* diamond cubic Si (Fd-3m), Al on Si's site next to a vacancy of Si, in its lowest form at each charge: hybrid DFT (HSE06) (remark: the spin is unsure) E(0/-1) - E_VBM 0.40 eV, pressure coefficient of the (0/-1) transition level relative to the valence band maximum -21 meV/GPa, pressure coefficient of the (0/-1) transition level relative to the conduction band, as depth below the CBM 3 meV/GPa
* corundum (aluminium oxide), O self-interstitial paired with a Hf-on-Al substitution, charge 0, spin 1/2, about C1 symmetry, nucleus: O with 3 Al at 1.84 to 1.98 Å and 1 O at 1.88 Å, with the most spin: hybrid DFT (HSE06) (remark: this charge is never the stable one) ¹⁷O HFC principal value Aii (lowest in magnitude) 30.6 MHz, intermediate-magnitude principal value of the ¹⁷O hyperfine tensor 31.2 MHz, ¹⁷O HFC principal value Aii (greatest in magnitude) -246 MHz, core spin-polarisation contribution to A_iso(¹⁷O) 78.5 MHz
* (101)-oriented alpha-cristobalite SiO2 with 4.9 surface NH2 sites per nm², band of the Si-N stretch of NH2 bonded to Si (one mode per cell) at the reacting site after the step N-H* + Hf(NEtMe)4 → N-Hf(NEtMe)3* + HNEtMe, 1.6 nm² surface cell: DFT (PBEsol) (remark: not checked against measurements; one of several forms of this termination; the product may have lower forms; rough, from few k-points) in-plane IR intensity per cell (x + y) 40 km/mol
* H3PO4-assisted hydrolysis of the Ge–Ge bond in the germanium cluster model Ge(OH)3-GeH3 in aqueous solution, 3 additional explicit H₂O, etchant at 1 mol L⁻¹, associative reaction path: ωB97M-V/SMD//B3LYP-D4 (remark: this method missed its lab check) electronic energy change from the isolated reactants to intermediate 3 (adduct) -14.6 kJ mol⁻¹, electronic energy of the fourth transition state relative to the separated reactants (Ge-Ge breaks and H transfer) 103.7 kJ/mol, electronic energy of the fourth intermediate relative to the separated reactants (with the bond broken and a new group on the center) 99.4 kJ/mol, electronic energy of the fifth transition state relative to the separated reactants (2 H transfers) 103.0 kJ/mol, electronic energy change from the isolated reactants to the product complex -31.8 kJ mol⁻¹
* interstitial hydrogen near the interfaces of SiO2 with the two polar faces of 4H-SiC (model 3), a-SiO2 on 4H-SiC(000-1), C face, interface 2, 2.0 Å into the SiO2, neighbours 1 C at q = +1, 1 C at q = -1: hybrid DFT (HSE06) (remark: one site in one model; shallow levels aren't counted; includes a wider rearrangement of the stack; its depth differs with its charge) stable charge state in the p-type limit (EF at the top of the 4H-SiC valence band) 1 e, thermodynamically stable charge state with the Fermi level at the 4H-SiC CBM -1 e
* clean GaN(10-10) but for one Mg atom in the closest like top site not directly bonded to the site, reaction NH3(g) + CH3* → NH2* + CH4(g) (exchange with a surface group; the molecule's H atom bonds to the surface group's C atom, and the rest of the molecule stays on the surface) at a surface Ga atom, co-adsorbed H on an adjacent N, slab supercell with 1.32 nm² surface area per side: r2SCAN+rVV10 (remark: not checked against measurements) adsorption energy of the reactant before it reacts (negative values mean binding) -1.63 eV, ΔE_rxn from the separated reactants to the separated products -0.56 eV, reaction energy ΔE, separated reactants → adsorbed products (before desorption) -0.98 eV, energy of desorption of the gaseous product 0.42 eV
* amine-functionalized monoclinic HfO2(001) bearing 3.8 bridging NH2 and 3.8 bridging OH groups per square nanometer, F atom (bonded to Hf of the surface; accepting an H bond from N; one of 2 alike) of reacted XeF2 (split into Xe (with no bond to the surface) and 2 × F (on Hf)), adsorbate coverage of 0.95 per nm²: PBEsol ΔSCF on r2SCAN+rVV10 geometries (remark: its lab check passed, but had no case like this; the surface is metastable, as it has a lower form; other products may be lower) EB(F 1s) (adsorbate-free surface E_vac = 0, calibrated to one experimental line) 687.82 eV
* Si0.5Ge0.5(100)-(2×1), with one Cl on each dimer atom, etch step Cl(g) → Cl (on its neighbour Si), with none of the surface's bonds parted (the first reaction of Cl• near the Si-Si back bond of (*GeCl)(*Si)2SiCl), near the site: one Si atom starts bonded to Si at 2.35, Ge at 2.38, Ge at 2.40, Ge at 2.40 Å, 1.22 nm² cell: r2SCAN+rVV10 (remark: its electronic state is in doubt; one random arrangement of the alloy; the etchant has already bound at the start; the saddle may be that of another motion) r(Si-Cl) at the TS, bond formed 2.74 Å, lower bound on the imaginary-mode wavenumber of the transition state 21 cm⁻¹
* Ru(0001), with a quarter layer of O in hcp hollows (2×2), band of the symmetric Ru-O stretch of O bonded to Hf and two Ru (one mode per cell) at the reacting site after the step HfCl4 → HfCl3* + Cl*, 1.0 nm² cell: r2SCAN+rVV10 (remark: not checked against measurements; the product may have lower forms) IR band intensity per simulation cell (electric field along the surface normal) 21 km/mol
* HCOOH(ads) → COOH(ads) + H(ads) on acetylacetonate-covered Ir(111) (1.9 ligands/nm²), 1.61 nm² cell, acac: acetylacetonate: r2SCAN+rVV10//rev-vdW-DF2 (remark: the same calculation in rev-vdW-DF2 missed its lab check on clean surfaces' barriers) ETS − EIS, with the adsorbed reactant as initial state 0.43 eV, reverse activation energy relative to the separately adsorbed products 1.44 eV
* Al_Zn-doped MgZnO2 (Pmc21) at 6.25% site fraction, 1.3×10²¹ Al/cm³, chemically ordered alloy, periodic neutral impurities, r2SCAN lattice of the undoped host, spin-orbit coupling neglected: TASK on r2SCAN geometries (remark: not checked against measurements) shift of the valence band maximum on doping, referenced to the host atomic cores -0.028 eV, Bloch character retained by the valence band edge 88 %, Al contribution to the valence band maximum 0.0 %, energy shift of the bottom of the conduction band on doping, with the cores of the host atoms lined up -0.101 eV, spectral weight retained by the conduction band edge 100 %, percentage contribution of aluminum to the conduction band minimum (CBM) 0.9 %
* amorphous In-Ga oxide (In:Ga = 3:1), O atom (bonded to 2 In and 2 Ga; 3.96 Å from the defect) at an O vacancy holding two H (charge 0; as two H on metals; the missing O was bonded to 3 In and 1 Ga; nearest metals Ga at 2.1 Å, In at 2.2 Å, In at 2.2 Å, In at 2.3 Å and In at 3.6 Å): HSE06 on r2SCAN geometries (remark: such values missed their lab check; a learned potential made the glass) nuclear quadrupole coupling constant C_Q of ¹⁷O 0.90 MHz
* bixbyite In2O3 (Ia-3), N on O's site, net spin 0 μB at charge +1 and 1 μB at charge 0: DD-r2SCAN (remark: one charge is never the lowest (negative U); a lower electronic state was found; such values missed their lab check) Franck–Condon energy EFC in final charge state +1, from the ground-state geometry of initial charge state 0 2.00 eV
* interstitial H in amorphous InGaZnO4 of low density (5.53 g/cm³), 168-atom sample no. 2, Fermi level at the conduction band minimum, against ½H2: HISS (remark: a learned potential made the glass; the activation energy is too high, to judge by measurements) ΔEf(min) + ΔEm(long-range) for charge state +1 0.67 eV
* amorphous Ga-Zn oxide (Ga:Zn = 1:1), 11 O atoms (those within 4 Å of the defect) at an O vacancy (charge 0; the missing O was bonded to 2 Ga and 1 Zn; nearest metals Zn at 1.5 Å, Ga at 1.6 Å, Ga at 2.5 Å, Zn at 3.0 Å and Ga at 3.3 Å): DFT (r2SCAN) (remark: not checked against measurements; a learned potential made the glass) mean initial-state ΔEB(O 1s) relative to the same atoms with no defect -0.08 eV
* reaction WBr5(g) + 5/4 N2H4(g) → W(s) + 5/4 N2(g) + 5 HBr(g): RPBE//rev-vdW-DF2 (remark: this method missed its lab check, putting depositions too far uphill) electronic energy of reaction 0.25 eV, Gibbs free energy of reaction at 200 °C and 1 bar partial pressure of each gas -2.95 eV, Gibbs free energy of reaction at 300 °C and 1 bar partial pressure of each gas -3.48 eV, Gibbs free energy of reaction at 400 °C and 1 bar partial pressure of each gas -4.00 eV
* cubic zirconium mononitride (#225), one S atom captured by the Zr monovacancy, S coordinated by 1 N: DFT (r2SCAN) smallest ħω of the three localized S modes in a rigid host lattice 28 meV, second-lowest of the three local vibrational mode energies of S (host atoms fixed) 28 meV, highest vibrational mode energy ħω of S (host atoms fixed) 59 meV
* MgZnO2 (Pmc21) with Hf on 3.12% of the Mg sites (6.6×10²⁰ cm⁻³), ordered alloy, periodic array of neutral dopants, at the undoped r2SCAN lattice, no spin-orbit coupling: TASK on r2SCAN geometries (remark: the same calculation in HSE06 missed its lab check) computed change in Eg on adding as many electrons to the undoped host in jellium -0.094 eV, absorption-edge upshift ΔE (undoped host + jellium, same electron concentration n) 0.950 eV, optical effective mass of the undoped host with the same number of electrons added in a jellium background 0.511 mₑ, unscreened ħω_p (undoped host, same electron count, jellium background) 1.89 eV
* 4H-carborundum (#186), Ga-on-Si substitution paired with a Be-on-Si substitution, 4H polytype, charge 0, spin 1/2, on the hexagonal site of Si and the hexagonal site of Si, about C1 symmetry, nucleus: Be with 3 C at 1.78 to 1.89 Å, part of the defect, 1.89 Å from the atom with the most spin: hybrid DFT (HSE06) (remark: not fully relaxed; probably depends on the cell's size) smallest-magnitude principal ⁹Be hyperfine value -0.66 MHz, intermediate-magnitude principal ⁹Be hyperfine value 2.13 MHz, principal ⁹Be hyperfine coupling largest in magnitude 2.60 MHz
* bare CoSi2(111), ending in a Si-Co-Si trilayer, ordered monolayer of the amine C18H39N (R-NH2 → RNH2*, R = octadecyl), coverage 3.28 molecules nm⁻², 2 per surface cell: r2SCAN+rVV10 on rev-vdW-DF2 geometries (remark: this kind of calculation missed its lab check; such changes were mostly too negative) work function shift ΔΦ on coating -2.91 eV
* the sublimation 1/2 Ti2(thd)2(OiPr)6(s) → TiC20H40O5(g), molecular crystal, space group P-1, 1 formula unit per primitive cell, hypothetical packing copied from the Hf analogue, an ordered model of a disordered crystal: rev-vdW-DF2 (remark: this method missed its lab check on differences between like compounds; probably too high, as the crystal has no thermal expansion or disorder; a very soft mode may overstate the entropy and pressure) entropy change from crystal to vapour at 298 K and a pressure of 1 bar 317 J/(mol K)
* pristine (110) surface of rutile SnO2, ordered monolayer of the carboxylic acid C13H10O2 (R-COOH → RCOO* + H*, R = biphenyl-4-yl, H* on a surface anion), coverage 2.33 molecules nm⁻², 1 per surface cell: rev-vdW-DF2 (remark: this kind of calculation missed its lab check; sensitive to the slab's thickness; such tilts were far too large) θ_tilt of the chains (vs surface normal) 57 °
* Bi_4 on clean β-Si3N4(0001), most favorable stacked or standing-up configuration: r2SCAN+rVV10 (remark: the surface is metastable, as it has a lower form) shortest Bi-Bi distance in the cluster 3.02 Å, closest contact with a surface N atom 2.23 Å, net Bader charge of the cluster 1.64 e, Hirshfeld-partitioned net spin moment on the supported cluster 0.0 Bohr magnetons, E_adh (vs. isolated cluster at its as-adsorbed geometry, positive if bound) 10.04 eV
* breakup of an adsorbed Br2 molecule into 2 surface-bound bromine atoms on the Si-terminated (112) face of WSi2 in its tetragonal structure: harmonic transition-state theory on RPBE//rev-vdW-DF2 (remark: no saddle, as the path falls straight to the products; a reactant or product has no intact minimum) log10 of the backward rate constant in site⁻¹ s⁻¹ at 300 °C and unit coverages -11.0